DFT results

## Ca and Si co-doped wurtzite GaN (16.7% and 16.7% of cation sites, respectively), (0001) film, 0% epitaxial strain, one Ga32Ca8Si8N48 SQS supercell
r²SCAN+rVV10 results
effective coordination number of N: 3.3
mean bond length of N: 1.905 Å